{"formula": "bare Al(111)", "case": "ordered monolayer of the alkyne C12H5F17 (R-C≡CH → RCC* + ½ H2, R = 1H,1H,2H,2H-perfluorodecyl), 2.9 molecules per nm², 1 per cell", "xc": "BEEF-vdW on rev-vdW-DF2 geometries", "remark": "not checked against measurements", "work function of the bare surface [eV]": 4.26}